| Compound | Case | Functional | Remark | Result |
|---|---|---|---|---|
| WSi2 (C11b), (114)[1-10] symmetric tilt GB, Al on W site | on a W site at a distance of 2.5 Å from the grain boundary plane, 1 solute atom per 0.82 nm² of boundary | DFT-r2SCAN | not checked against measurements | impurity segregation energy with respect to a substitutional lattice site in bulk WSi2 (negative if bound) -1.32 eV |
| gaseous Se(SiH3)Cl | name: chloro(silyl)selenium | ωB97M-V//ωB97X-D3(BJ) | - | proportion of Se 4p character in the extra electron's orbital in the optimised anion structure 63 %; proportion of Cl 3p character in the extra electron's orbital in the optimised anion structure 32 %; √⟨r²⟩ of the excess-electron orbital at the anion's equilibrium structure 2.0 Å |
| zinc-blende indium phosphide | Ga_In, neutral charge state | HSE06 (partly with r2SCAN force constants) + T-matrix and Boltzmann transport | the same calculation in r2SCAN missed its lab check | threshold defect concentration (10% decrease in lattice thermal conductivity κ_lat, 300 K) 1.4e+19 cm^-3; threshold defect concentration (50% decrease in lattice thermal conductivity κ_lat, 300 K) 2.1e+20 cm^-3 |
| bare Cu(111) slab | reaction [C2H5O]* + HfCp(NMe2)3 → NMe2* + [C2H5O]Hf(C5H5)(NMe2)2 (HfCp(NMe2)3 = (cyclopentadienyl)tris(dimethylamido)hafnium) at a full inhibitor layer of ethanol (bound by EtOH → C2H5O* + ½ H2; 4.7 per nm²), simulation cell cross-section 1.48 nm² | r2SCAN+rVV10 | an unconfirmed saddle | transition-state Hf–O distance (reacting atoms) 2.06 Å; transition-state Hf–N distance (reacting atoms) 3.58 Å; transition-state N–Cu distance (reacting atoms) 1.92 Å; transition-state O–Cu distance (reacting atoms) 2.16 Å |
| Al(CH3)3 on Al-terminated θ-CuAl2(001) with 6.8 preadsorbed CH3 per nm² | cell cross-section 1.46 nm^2 | r2SCAN+rVV10//rev-vdW-DF2 | the same calculation in rev-vdW-DF2 missed its lab check on clean surfaces; the surface itself rearranges; it binds differently on the clean surface | adsorption energy relative to that on the clean surface (positive = destabilized) 0.57 eV |
| formation of Al(CH3CH(CH2)CH3)2F* and TiF3* from Al(CH3CH(CH2)CH3)2* and TiF4* on the Al termination of Al3Ti(110) | - | optB88-vdW//rev-vdW-DF2 | this method puts whole depositions too far uphill | reaction energy at infinite separation of the adsorbed species 0.50 eV |
| TiCp(NH)Cl3 adsorbed on N/Ti-terminated TiN(100) | - | r2SCAN+rVV10//rev-vdW-DF2 | the same calculation in rev-vdW-DF2 missed its lab check | reaction energy of formation from solid titanium and the gases CH4, HCl, NH3 and H2 -2.03 eV |
| 4H-SiC/SiO2 heterostructure formed on the polar faces (model no. 4) | C atom (bonded to 1 C at 1.65 Å and 3 Si at 1.89 to 1.94 Å; 1.1 Å from the defect's centre; 1.3 Å into the 4H-SiC from the interface at the Si face (0001) of 4H-SiC) at a regular C-C bond with added H (charge +1; 0.2 Å into the 4H-SiC from the interface at the Si face (0001) of 4H-SiC) in a stack | DFT-HSE06 | one small model of the interface; the passivant doesn't stay bonded at the defect | ground-state IAO charge of C -0.79 e |
| a-HfO2 with a surface OH coverage of 6.7 per nm² | reaction HfCl4 → HfCl3* + Cl* at a full inhibitor layer of benzenethiol (bound by PhSH + OH* → C6H5S* + H2O; 4.2 per nm²), 1.19 nm² slab cell, gas phase at 10 Pa | transition-state theory on ωB97M-V//r2SCAN+rVV10 | not checked against measurements; one patch of a glass that a learned potential made; with estimated vibrations | log10 of the rate constant from the adsorbed state in s⁻¹ at 250 °C 3.5 |
| cyclo[CH2CH2CH2CH2CHCH]* + * → cyclo[CH2CH2CH2CHCHCH]* + H* over Mo(110) | - | harmonic transition-state theory on optB88-vdW//rev-vdW-DF2 | the same calculation in rev-vdW-DF2 missed its lab check on barriers | log10(k_f/s⁻¹) at 200 °C 11.6; log10(k_f/s⁻¹) at 300 °C 11.8; log10(k_f/s⁻¹) at 400 °C 12.0; log10 of the reverse rate constant in s⁻¹ at 300 °C, per site at unit coverages 6.4; log₁₀ of the surface reaction probability per collision from the gas phase at 300 °C 0.0 |
| Co at the Σ11 (113)[1-10] symmetric tilt grain boundary in fcc Ir | substituting for Ir, 2.72 solute atoms per nm² | LDA + Landauer transport | the same calculation in r2SCAN missed its lab check on pure metals' clean boundaries; the functionals differ widely on the added resistance; what a magnetic solute adds depends strongly on the functional; may not be converged | ΔRA relative to the clean boundary 0.039 fΩ m²; RA product 0.315 fΩ m²; average probability of electron reflection 39.3 %; conductance per area from the Landauer formula 1.248 ×10¹⁵ S/m² |
| Cl occupying the oxygen site in a-In2O3 | O site, first-shell In at 2.10, 2.18, 2.21 and 2.22 Å in the undefected cell | DFT-HSE06 | a learned potential made the glass; not checked against measurements; one site in one model | energy change on filling the oxygen vacancy from ½Cl2 (charge +2 before and +1 after, Fermi level at the conduction band edge, negative if favourable) -0.62 eV |
| clean (010)-oriented NiSi surface (Pnma convention, b shorter than a and c) | surface Ni atom (bonded to 4 Si, and to Cl of the adsorbate; 0.2 Å above the adsorbate-free surface's top heavy atom; one of 2 alike) beside intact adsorbed SiH2Cl2, coverage = 0.89/nm2 | r2SCAN ΔSCF on r2SCAN+rVV10 geometries | its lab check passed, but had no case like this; the thin slab distorts; the surface is metastable, as it has a lower form; its calibration, in a metal, may not carry over; at best metastable, as a reacted form is lower | Ni 2p3/2 XPS peak position on a Fermi-referenced binding-energy scale calibrated with one measured line 852.87 eV |
| aqueous [Cd(C3H4N2)(OH)(H2O)4]⁺ ion | octahedral, singlet, ligand bound by 1 ring N, protonated at ring N; ligand, in any protonation state: imidazole | B3LYP-D4/C-PCM with 12 explicit outer waters | - | ⟨r(Cd–N_ring)⟩ 2.256 Å; mean bond length ⟨Cd–OH⟩ 2.192 Å; average cadmium–water bond length 2.450 Å; hydrogen-bond number N_HB (donor: solute, acceptor: outer waters) 9; number of H-bonds accepted from outer-shell waters 6 |
| single Ir atom adsorbed at a close-packed step of W(110) | - | RPBE | the same calculation in r2SCAN+rVV10 missed its lab check on metal adatoms | adsorption energy at the base of the step, with respect to an isolated atom (negative means binding) -7.105 eV |
| low-density amorphous InGaZnO4 (4.75 g/cm³) | O atom (bonded to 1 In, 1 Ga and 1 Zn; 3.04 Å from the defect) at an O vacancy holding two H (charge 0; as two H on metals; the missing O was bonded to 2 In and 1 Zn; nearest metals In at 2.1 Å, In at 2.5 Å, Zn at 2.5 Å, Zn at 2.6 Å and Zn at 3.7 Å) | LAK on r2SCAN geometries | such values missed their lab check; a learned potential made the glass | ¹⁷O quadrupole coupling constant (C_Q) 5.17 MHz |
| reaction Ti(C6H6)2* → Ti(cyclo[CCHCHCHCHCH])(C6H6)* + H* on Si-terminated TiSi(210) (axes b < c < a) | - | harmonic transition-state theory on optB88-vdW//rev-vdW-DF2 | the same calculation in rev-vdW-DF2 missed its lab check on barriers | log10(k_f/s⁻¹) at 200 °C 8.6; log10(k_f/s⁻¹) at 300 °C 9.1; log10(k_f/s⁻¹) at 400 °C 9.4; log10 of the reverse rate constant in s⁻¹ at 300 °C, per site at unit coverages 5.8; log₁₀ of the surface reaction probability per collision from the gas phase at 300 °C 0.0 |
| gaseous GeBr3 | name: tribromogermyl radical | ωB97M-V without VV10//ωB97X-D3(BJ) | not checked against measurements | static isotropic electronic polarizability α_iso 15.0 Å3 |
| gas-phase dissociative electron attachment e⁻ + Sn(vinyl) → Sn + C2H3⁻ | - | CCSD(T)//ωB97X-D3(BJ) | not checked against measurements; an atom's spin-orbit lowering may be too small | 0 K thermochemical threshold energy 1.96 eV |
| gaseous GeCl2(NH2) | name: amidodichlorogermanium | B2GP-PLYP-D3(BJ)//ωB97X-D3(BJ) | not checked against measurements | vertical ionization potential 8.71 eV; adiabatic ionization potential 7.64 eV; electron affinity (vertical) 2.05 eV; EA_adiab 3.06 eV; anion VDE 3.98 eV |
| dissociation of adsorbed CH2C(CH2)CH2O into adsorbed trimethylenemethane and O on Ru(10-11) | tmm: trimethylenemethane | r2SCAN+rVV10//rev-vdW-DF2 | the same calculation in rev-vdW-DF2 missed its lab check | activation barrier relative to the adsorbed reactant 0.73 eV |
| single Cu adatom on unpassivated W-terminated WC(0001) | - | transition-state theory on RPBE with r2SCAN+rVV10's prefactor | the same calculation in r2SCAN+rVV10 missed its lab check on barriers; only a scale, as the barrier is under 3 kT | single-path hopping rate in the most favorable direction at 400 °C 1.2e+11 s⁻¹ |
| In-Ga-Zn oxide (amorphous, 3:1:2 metal atomic ratio) | In atom (bonded to 5 O at 2.01 to 2.26 Å), pristine, quenched model 4 | r2SCAN with semicore states | such values missed their lab check, which had only other elements; a learned potential made the glass | quadrupole coupling constant C_Q of ¹¹⁵In -409 MHz |
| an isolated pair of neutral Pd and Cs atoms | lowest electronic state found, head-on collision, by centre-of-mass energy | scalar-relativistic MP2 | not checked against measurements; less sure, as one determinant describes the pair poorly | turning-point distance for a collision energy of 1000 eV 0.726 Å |
| Gd-doped wurtzite AlN with Gd on 8.33% of cation sites | film orientation (0001), 0% biaxial strain, Al44Gd4N48 simulation cell, one quasi-random structure | r2SCAN+rVV10 | - | volume/cation 21.89 Å3; c/a lattice parameter ratio 1.589; mean internal coordinate u 0.3839; in-plane film stress, averaged over the two in-plane directions (tensile > 0) 0.0 GPa |
| AuCu I | - | r2SCAN + SOC | not checked against measurements; the lattice has imaginary phonons at 295 K in one or more functionals | spin-summed Fermi surface area 36.9 Å⁻²; ⟨v_F⟩ 11.7 ×10⁵ m/s; g(E_F), electronic density of states per atom at the Fermi level 0.292 states/(eV atom) |
| hydroxylated monoclinic ZrO2(-111), with 4.5 bridging OH per nm² | reaction O-H* + MoO2Cl2 → O-MoO2Cl* + HCl at a full inhibitor layer of bis(dimethylamino)dimethylsilane (bound by SiMe2(NMe2)2 + H* → SiC4H12N* + C2H7N; 2.3 per nm²), 1.33 nm² cell | rev-vdW-DF2//r2SCAN+rVV10 | not checked against measurements; an unconfirmed saddle; the reference layer relaxed to a lower form | transition-state energy relative to the separated reactants 1.73 eV; activation barrier from the adsorbed state 2.01 eV; ΔE_TS = E_TS(with inhibitor) − E_TS(without inhibitor), best site on each surface 3.44 eV |
| isolated neutral Si–Br diatomic system | lowest electronic state found, interaction energy divided by the bare nuclear Coulomb repulsion | scalar-relativistic r2SCAN | not checked against measurements | screening function φ(0.2 Å) 0.263; screening function φ(0.25 Å) 0.205; screening function φ(0.3 Å) 0.159; screening function φ(0.35 Å) 0.126; screening function φ(0.4 Å) 0.103; screening function φ(0.45 Å) 0.0852 |
| AlN(10-10) surface with every top-layer Al capped by one NH2 and every top-layer N capped by one H | reaction N-AlMe(OiPr)* + NH3 → N-Al(NH2)(OiPr)* + CH4 (co-reactant's ligand exchange; following N-H* + AlMe2(OiPr) → N-AlMe(OiPr)* + CH4; the grafted Al is bonded to one N and one NH2 of the surface), periodic surface cell, 0.93 nm² | ωB97M-V//r2SCAN+rVV10 | not checked against measurements | ΔE_ads before reaction (negative if bound) -0.40 eV; reaction energy from separated reactants to separated products -0.25 eV; reaction energy for the lowest-energy site found, between separated reactants and separated products -1.06 eV; reaction energy to the adsorbed product state, referenced to the separated reactants, before desorption -0.51 eV; desorption energy of the gaseous product 0.26 eV |
| ligand substitution in aqueous medium ([Ti(OH)4(H2O)2] + C4H7NO4 ⇄ [Ti(C4H5NO4)(OH)2(H2O)] + 3 H2O) | ligand, in any protonation state: iminodiacetate | r2SCAN-D4/SMD//B3LYP-D4 with no outer waters | not checked against measurements, and ωB97M-V/SMD's mean absolute error on binding constants is 8.1 log units | decimal logarithm of the equilibrium constant K at 25 °C 13.5 |
| gas-phase reaction SiH3CH2CHCH2 → CH2CCH2 + SiH4 | - | CCSD(T)//PBE0-D3(BJ) | not checked against measurements | reaction enthalpy Δ_rH at T = 298 K 155.5 kJ/mol |
| amorphous Si2N2O (1.7 NH2/nm², 3.4 OH/nm², 3.4 NH/nm²) | reaction O-H* + SiH3Me → O-SiH2Me* + H2 (SiH3Me = methylsilane), simulation cell cross-section 1.18 nm² | r2SCAN+rVV10 | not checked against measurements; its edge-sharing tetrahedra may be unusually reactive; one patch of a glass that a learned potential made; the slab has a lower form | reaction energy from the separated reactants to the separated products -1.14 eV |